[r2SCAN + Kubo-Greenwood on PBEsol geometries] Al₃Ni₂ (P3̄m1, no. 164), oxygen atoms inserted at random interstitial positions, c = 12.0/100 per lattice site, initialized at the position found in a DFT site search, static ions, averaged over current directions (remark: not checked against measurements; the interstitials may not be on their most stable site; another site could change it twofold or more; many interstitials left their starting site; not fully relaxed): residual resistivity = 141 μΩ cm, residual resistivity per defect concentration = 12 μΩ cm per % of sites
[r2SCAN with spin–orbit coupling + Boltzmann transport with a constant relaxation time] LuOsB2 (Pnma), r2SCAN structure, axes b < a < c (remark: the same calculation in r2SCAN missed its lab check on Hall coefficients for a constant mean free path; a component's sign depends on the scattering that is assumed): ordinary weak-field Hall coefficient at 295 K (negative if electron-like) (field along a) = -13.2 ×10⁻¹⁰ m³/C, ordinary weak-field Hall coefficient at 295 K (negative if electron-like) (field along b) = 6.29 ×10⁻¹⁰ m³/C, ordinary weak-field Hall coefficient at 295 K (negative if electron-like) (field along c) = -11.9 ×10⁻¹⁰ m³/C, ordinary weak-field Hall coefficient at 295 K (negative if electron-like) (averaged over directions) = -6.28 ×10⁻¹⁰ m³/C
[LAK on r2SCAN geometries] amorphous InGaZnO4 of low density (4.75 g/cm³), In atom (bonded to 5 O; 2.92 Å from the defect) at interstitial H (charge -1; as a hydroxyl; nearest metals Ga at 2.6 Å, In at 2.9 Å, In at 3.0 Å, Ga at 3.8 Å and Zn at 3.8 Å) (remark: such values missed their lab check, which had only other elements; a learned potential made the glass; metals trap two of the electrons, and in HSE06 such forms are almost never as stable as charge +1): quadrupole coupling C_Q of ¹¹⁵In = 144 MHz
[PBEsol] a single Pt adatom on one layer of pseudomorphic Pt on W(110) (remark: not checked against measurements; the added element's arrangement is assumed): hopping diffusion barrier in the easiest direction = 0.445 eV
[PBEsol on r2SCAN geometries] TiN(001)/m-HfO₂(010)/TiN(001) stack, O vacancy (4.3 Å into the monoclinic HfO2(010) from the electrode's outer plane; nearest its centre are Hf at 2.1 Å, Hf at 2.1 Å and O at 2.4 Å) in a stack (remark: atoms' shifts narrowly missed their lab check; one small model of the interface; the stack has a lower, rebuilt form; includes a wider rearrangement of the stack): initial-state O 1s binding-energy shift caused by the defect (one atom 3.4 Å from the defect's centre) = -0.05 eV, initial-state O 1s binding-energy shift caused by the defect (one atom 3.5 Å from the defect's centre) = -1.04 eV, initial-state O 1s binding-energy shift caused by the defect (one atom 3.7 Å from the defect's centre) = -0.17 eV, initial-state Hf 4f binding-energy shift caused by the defect (one atom 3.7 Å from the defect's centre) = 0.15 eV
[r²SCAN] Pd2Si (P-62m), free-standing 0.58 nm diameter [2-1-10] nanowire, 12 atoms per repeat, as Pd8Si4 (remark: not checked against measurements; partly reconstructed from the ideal cut): excess energy over the bulk crystal (0 K) = 1.043 eV/atom, excess energy per nominal surface area (0 K) = 1.70 J/m²
[RPBE//r2SCAN+rVV10] bare Mo(110), full inhibitor layer of butyltrihydroxysilane (bound by Si(nBu)(OH)3 → SiC4H11O3* + ½ H2), 1.54 nm² cell, 5.2 molecules per nm² (remark: r2SCAN+rVV10 missed its lab check on layers' densities and losses; its electronic state is in doubt; other bonds change too): reaction energy of putting back the most weakly held molecule = 1.98 eV
[r2SCAN+rVV10] hydroxylated (001) surface of monoclinic HfO₂ with 7.6 bridging OH groups per nm², surface O atom (bonded to H and 2 Hf, and to Hf of the adsorbate; 0.2 Å above the adsorbate-free surface's top heavy atom) beside the adsorbed product of the step O-Hf(NEtMe)3* + H2O → O-Hf(NEtMe)2(OH)* + HNEtMe (earlier: Hf(NEtMe)4 binds at O-H and loses NEtMe as HNEtMe), θ = 0.95 nm⁻² (remark: the product may have lower forms): bond length O-H = 0.96 Å, shortest bond length O-Hf = 2.21 Å, longest bond length O-Hf = 2.39 Å, bond length O-Hf (to the adsorbate) = 2.19 Å
[r2SCAN-D4//ωB97X-D3(BJ)] gas-phase DI channel e⁻ + WCl₂(NH₂) → 2e⁻ + WCl(NH₂)⁺ + Cl (remark: not checked against measurements): thermochemical threshold energy at 0 K = 11.88 eV
[r2SCAN+rVV10] vacancy-compensated Sr-doped Hf₀.₇₅Zr₀.₂₅O₂ (monoclinic, P21/c) with 6.25% Sr on cation sites and 3.12% vacancies on O sites, zero external stress, random alloy modelled by one Hf₂₃Zr₇Sr₂O₆₂ SQS (remark: not checked against measurements): mean optical permittivity = 4.56
[r2SCAN with HSE06 band edges] bixbyite indium sesquioxide (Ia3̄, no. 206), Clᵢ (remark: a lower state may be missing; an unsure finite-size correction; the host's gap may be too narrow): transition level above valence band (+3/+1) = 0.51 eV, transition level below conduction band (+3/+1) = 2.09 eV
[r2SCAN+rVV10] Si₂₇C₁₈O₄₅H₅₄ model of organosilicate glass (SiCOH) with a methyl-to-silicon ratio of 2:3, reaction Si-CH3 + H2O → Si-OH + CH4 of one molecule with one Si-CH3 bond, minimum over the sampled bonds of this type (remark: this method missed its lab check on reaction energies; the glass is a bond-switching model): reaction energy (from the free gas and the empty glass, with the by-product removed to the gas, negative if favourable) = -1.35 eV
[PBE0-D3(BJ)/SMD//B3LYP-D4 with no outer waters] aqueous conversion of [Au(C6H4N3)(H2O)] (linear, singlet, ligand bound by 1 ring N) to [Au(C6H5N3)(OH)] (linear, singlet, ligand bound by 1 ring N, protonated at ring N), balanced by liquid water; ligand, in any protonation state: benzotriazole (remark: not checked against measurements): standard Gibbs energy change at 25 °C = -4.4 kJ/mol
[rev-vdW-DF2] Mo(NH₃)Cl₃_ads → MoCl₃_ads + NH₃_ads on Mo₂N(001) (β phase, Mo/N surface termination) (remark: this method puts whole depositions too far uphill; the program warned about an electronic state): reaction energy (each species adsorbed separately) = 0.12 eV
[HSE06-D3(BJ)//r2SCAN+rVV10] clean Si₀.₂₅Ge₀.₇₅(001)-(2×1) surface of a layer commensurate with the silicon lattice (−3.0% in-plane strain), reaction SiH3CH3(g) → SiH2CH3* + H* (dissociative adsorption) at the two atoms of one dimer (bare Si and bare Si), periodic surface cell, 2.36 nm² (remark: r2SCAN+rVV10 missed its lab check on barriers; one random arrangement of the alloy): activation barrier (from the adsorbed state) = 0.35 eV, transition-state energy (relative to the separated reactants) = -0.28 eV, reverse barrier = 2.05 eV, overall barrier (largest rise from any state to a later one) = 0.35 eV
[optB86b-vdW] 5-layer stack of MoS2 in AbA BcB CaC BcB AbA stacking, stacking order: bottom → top, anions: uppercase (remark: not checked against measurements): lattice constant (fixed at the lone layer's) = 3.161 Å, interlayer binding energy (per interface) = 25.23 meV/Å², electrostatic potential step (vacuum above minus below) = 0.0 mV, out-of-plane 2D polarization (positive upward) = 0.000 pC/m